Simulation summary

As3 Ga1 In2 (I$\bar{4}$m2, #119), biaxially strained by +3% in the (001) plane; PBE+D3; total energy per atom referenced to zero strain: 11.16 meV/atom; mean in-plane stress σ$_{∥}$ (positive = tensile): 2.094 GPa